Simulation summary

monoclinic InSe in C2/m, sheet, 1 layer
functional: r²SCAN+D3(BJ)
nearest-neighbor distance averaged over all atoms: 2.650 angstrom
vertical height h between the lowest and highest atoms: 3.376 angstrom
unit cell dimension a: 4.036 angstrom
unit cell dimension b: 11.08 angstrom

Heusler Ni2MnSn in Fm-3m, (110) surface, 6.3 Å film
functional: DFT (PBEsol)
nearest-neighbor distance averaged over all atoms: 2.512 angstrom
distance between the top and bottom atomic planes of the slab: 4.620 angstrom
minimum interatomic distance: 2.448 angstrom

InGa₂As₂Sb in No. 156, (112̄0)-oriented surface, 6.4 Å film
functional: DFT (r2SCAN)
nearest-neighbor distance averaged over all atoms: 2.528 angstrom
distance between the top and bottom atomic planes of the slab: 5.279 angstrom
minimum interatomic distance: 2.430 angstrom

Cs₂NiO₂ in No. 139, (1 1 0)-oriented surface, 9.2 Å film
functional: DFT (PBEsol)
nearest-neighbor distance averaged over all atoms: 2.203 angstrom
distance between the top and bottom atomic planes of the slab: 6.118 angstrom
minimum interatomic distance: 1.684 angstrom